Crystal & Space group & System & Functional & Result \\
\hline
hexagonal Co2Mn3As5 & No. 194 & - & r2SCAN & ΔE_f -0.36 eV atom⁻¹ \\
monoclinic ZrIBr2 & No. 5 & - & HSE06 with spin-orbit coupling & calculated energy band gap 1.05 eV \\
orthorhombic FeCuSr4O8 & No. 65 & - & r2SCAN & volume 12.9 A^3/atom \\
orthorhombic Ga37Zn17Nb9Ti9 & No. 71 & hydrogen interstitial defect (H(i)) & r2SCAN & interstitial hydrogen binding energy -1.27 eV; partial atomic volume of a single added H atom 5.3 Å3; Δμ_tot of the cell upon incorporation of a single H atom 0.00 Bohr magnetons \\